Computed values

Formula, System, Method, Remark, Result
substitutional W on Si sites at the (112)[1-10] symmetric tilt grain boundary of C11b-MoSi2, one solute per 0.82 nm² of boundary area, r²SCAN, not checked against measurements; the solute relaxes over 1 Å off that site, solute segregation energy to the energetically preferred site from a substitutional site in bulk MoSi2 (negative if bound) -2.52 eV
P in place of Mo at the MoSi2(110) (tetragonal) / TiN(111) (Ti-terminated) coincidence interface, "on the highest-compression Mo site, 1 solute per 0.71 nm², 4:9 surface-cell ratio, 0.1° in-plane rotation, TiN under 0.9% and 0.6% strain", r²SCAN, "not checked against measurements; an idealized interface, with no sites tried inside the TiN", ΔE_seg from a substitutional site in bulk MoSi2 (negative = attractive) -0.59 eV